DFT results

Crystal; Space group; System; Functional; Remark; Result
MgS; P42/mnm; (100) surface, 10.2 Å film; HSE06; -; electron affinity 2.76 eV
Mn2Fe4PdNi5; P2/m, No. 10; V_Fe^{×} defect (next to 2 Fe, 2 Mn and 8 Ni), 24-atom simulation cell; r²SCAN; doubtful: it relaxed to a cell whose proportions differ from the given one's by over 8%; "density of states within about 0.4 eV of the Fermi level 0.528 states/eV per atom; spin polarisation near the Fermi level -42.76 %; net spin moment of the cell 44.77 μB; largest spin moment on one atom 3.907 μB"
ZrTiGeSi3(1 0 0) slab; C2, No. 5; 8.7 Å thin film; r2SCAN+rVV10; -; work function 4.13 eV
Fe6Ge2P; P-62m, No. 189; -; GGA-PBEsol; -; "transverse speed of sound in a polycrystal 3.164 km/s; elastic Debye temperature 466.6 K"
Ga4Al2PSb4As; P1, No. 1; -; HSE06; -; "density 4.866 g/cm³; mean distance to the nearest neighbour 2.493 Å; lattice constant a 7.264 Å; lattice constant b 7.265 Å; lattice constant c 8.072 Å; mean distance from As to its 4 nearest neighbours 2.481 Å"
ScIrO4; P2_1/c, No. 14; -; GGA-PBEsol; -; volume 11.0 Å³/atom
In5GaTeSe5; Cm, No. 8; sheet, 1 layer thick; r2SCAN+D3(BJ); -; hole mass (harmonic mean over directions) 0.287 m_e
Mg2MnCl6; C2/m, No. 12; -; HISS; doubtful; mean electron effective mass 1.35 m_e